DFT results

Ga<sub>3</sub>Al<sub>3</sub>In<sub>2</sub>N<sub>2</sub>As<sub>6</sub> (space group C2) by PBEsol0 (remark: doubtful: it includes the strain energy of another functional's geometry) → mixing enthalpy with respect to Pmm2 InGa<sub>3</sub>NAs<sub>3</sub> and Pmm2 InAl<sub>3</sub>NAs<sub>3</sub> 6.283 meV atom⁻¹
GaAl<sub>5</sub>In<sub>2</sub>N<sub>2</sub>As<sub>6</sub> (space group Cm) by PBE+D3(BJ) (remark: doubtful: it includes the strain energy of another functional's geometry) → mixing enthalpy with respect to Pmm2 InGa<sub>3</sub>NAs<sub>3</sub> and Pmm2 InAl<sub>3</sub>NAs<sub>3</sub> 9.112 meV atom⁻¹